Simulation summary

[DFT-PBEsol] Cd3ZnSSe3 (P3m1), -0.75% uniaxial strain along [1-100]: total energy per atom referenced to zero strain = 0.258 meV per atom, uniaxial tensile stress (negative in compression) = -0.330 GPa
[PET-OMAD-S (machine-learned potential)] Ag4 Ca5 Pd1 (P4/mmm), +0.5% uniaxial strain along [100]: total energy per atom referenced to zero strain = 0.083 meV per atom, uniaxial tensile stress (negative in compression) = 0.221 GPa
[MACE-MPA-0 (machine-learned potential)] ZrNiGe (Pnma), +2% uniaxial strain along [010], other dimensions held: total energy per atom referenced to zero strain = 4.690 meV per atom, uniaxial tensile stress (negative in compression) = 4.667 GPa
[DFT (r2SCAN)] 9R perovskite BaSiO3, -1.5% biaxial strain in the (0001) plane (remark: doubtful: two programs disagree under PBEsol): total energy per atom referenced to zero strain = 6.917 meV per atom
[PET-MAD-S 1.6 (machine-learned potential)] Cd1 Hg1 Se1 Te1 (P3m1), +2.4% uniaxial strain along [1-100]: total energy per atom referenced to zero strain = 1.806 meV per atom, uniaxial tensile stress (negative in compression) = 0.832 GPa
[EAM (force field)] Al3 Cu2 (P-3m1), +0.8% uniaxial strain along [1-100]: total energy per atom referenced to zero strain = 0.741 meV per atom, uniaxial tensile stress (negative in compression) = 2.214 GPa
[PET-OMAD-S (machine-learned potential)] Ag1 In2 Zn1 (R-3m), -1.2% biaxial strain in the (0001) plane: total energy per atom referenced to zero strain = 1.369 meV per atom, ⟨σ∥⟩ (tension positive) = -0.938 GPa
[PET-MAD-S 1.6+D3(BJ) (machine-learned potential)] 36H-SiC, +6.75% shear strain between [0001] and [11-20]: total energy per atom referenced to zero strain = 21.79 meV per atom, shearing stress (τ) = 10.26 GPa